Simulation summary

monoclinic In3Na2TiO6 (space group C2/m) was studied in r²SCAN, where its mean distance from the Na site to its 2 nearest neighbours equals 2.144 Å.